DFT results

Na2La2Si3O10 in I4/mmm
functional: DFT-r2SCAN
remark: doubtful
hole mass (harmonic mean over directions): 1.284 m_e

monoclinic SiGeP₂O in P2₁, (010) biaxial strain, ε = +0.5%
functional: DFT-PBEsol
hole mass (harmonic mean over directions): 0.679 m_e
energy relative to the unstrained cell: 0.243 meV/atom
mean in-plane stress, positive in tension: 0.552 GPa

monoclinic TiPtS₄ in P2/m
functional: rev-vdW-DF2
hole mass (harmonic mean over directions): 0.502 m_e

rhombohedral KO₃Br in R3m, (0001) biaxial strain, ε = -1%
functional: DFT-PBE
hole mass (harmonic mean over directions): 1.737 m_e
energy relative to the unstrained cell: 0.626 meV/atom
mean in-plane stress, positive in tension: -0.399 GPa

monoclinic Sc₂GeSiO₇ in Cm, +1.6% biaxial strain in (001), no Poisson relaxation
functional: r2SCAN+rVV10
remark: doubtful
hole mass (harmonic mean over directions): 2.454 m_e

rhombohedral Li₂TaNbO₆ in R3, +1.5% uniaxial deformation along [1-100]
functional: DFT-PBE
hole mass (harmonic mean over directions): 2.012 m_e

CdPbO2, sheet
functional: rev-vdW-DF2
hole mass (harmonic mean over directions): 0.629 m_e

MgZn5O6 in R3, -1% biaxial strain in the (0001) plane
functional: vdW-DF-cx
hole mass (harmonic mean over directions): 0.603 m_e

rhombohedral HfSi₂N₄ in R3m, (11-20) biaxial strain, ε = -3%
functional: GFN1-xTB (tight binding)
hole mass (harmonic mean over directions): 1.576 m_e
energy relative to the unstrained cell: 19.42 meV/atom
mean in-plane stress, positive in tension: -10.43 GPa

monoclinic SnSi₇Ge₈ in Cm, (100) biaxial strain, ε = -1.2%
functional: DFT-PBE
hole mass (harmonic mean over directions): 0.130 m_e
energy relative to the unstrained cell: 3.654 meV/atom
mean in-plane stress, positive in tension: -2.168 GPa

4H-SiC, +3% uniaxial deformation along [0001]
functional: DFT-PBE
hole mass (harmonic mean over directions): 0.677 m_e
energy relative to the unstrained cell: 14.74 meV/atom
uniaxial stress, positive in tension: 14.71 GPa
experimental value: unstrained SiC (4H, P63mc): hole mass = 1 m_e (300 K)

hexagonal PbFCl in P6₃/mmc, -1% uniaxial deformation along [0001]
functional: SCAN
hole mass (harmonic mean over directions): 0.852 m_e
energy relative to the unstrained cell: 0.357 meV/atom
uniaxial stress, positive in tension: -0.372 GPa

Mg2TiSiO6 in R3, +1.6% biaxial strain in the (10-10) plane
functional: DFT-PBE
hole mass (harmonic mean over directions): 1.714 m_e
energy relative to the unstrained cell: 4.588 meV/atom
mean in-plane stress, positive in tension: 4.930 GPa

tetragonal Cs₂S in P4₂/mnm
functional: PBEsol+D3(BJ)
hole mass (harmonic mean over directions): 1.266 m_e

trigonal Sn₃SSe₅ in P3m1
functional: r2SCAN+rVV10
hole mass (harmonic mean over directions): 0.671 m_e

SrTiN2 in P4/nmm, at 20 GPa
functional: DFT-r2SCAN
hole mass (harmonic mean over directions): 0.360 m_e